Compound & Space group & Functional & Result \\
\hline
LaAu(CO3)2 & C2/c, No. 15 & r2SCAN meta-GGA & e⁻ polaron eff. mass 4.5 m_e \\
BaLa2BeO5 & P2_1/c, No. 14 & r2SCAN meta-GGA & e⁻ polaron eff. mass 11 m_e; effective mass of the hole polaron 7.3 m_e \\
As2TeSe2 & C2/m & r2SCAN+rVV10 and r2SCAN & e⁻ polaron eff. mass 0.22 m_e \\
PbC4NH5S2 & P-1, No. 2 & r2SCAN meta-GGA & e⁻ polaron eff. mass 3.9 m_e \\
RhGeSbO6 & P-31c, No. 163 & r2SCAN meta-GGA & e⁻ polaron eff. mass 1.7 m_e; effective mass of the hole polaron 4.1 m_e \\
scandium dioxide & C2/m, No. 12 & r2SCAN meta-GGA & e⁻ polaron eff. mass 4.0 m_e \\
triboron silicide & Imma, No. 74 & r2SCAN meta-GGA & e⁻ polaron eff. mass 0.58 m_e \\
La3ScO6 & Cmc2_1, No. 36 & r2SCAN meta-GGA & e⁻ polaron eff. mass 2.6 m_e \\
AlNbO4 & C2/m & r2SCAN meta-GGA & e⁻ polaron eff. mass 5.1 m_e \\
SrBiO2Cl & Cmcm & r2SCAN meta-GGA & e⁻ polaron eff. mass 2.0 m_e \\
BaSrTa2O7 & Immm, No. 71 & r2SCAN meta-GGA & e⁻ polaron eff. mass 1.3 m_e \\
fergusonite thulium orthoniobate & - & r2SCAN meta-GGA & e⁻ polaron eff. mass 5.7 m_e; effective mass of the hole polaron 7.5 m_e \\